{"formula": "In2Ga3P4As", "sg": "Cm", "case": "-2% uniaxial strain along [100]", "xc": "r2SCAN", "volume [Å³/atom]": 22.5}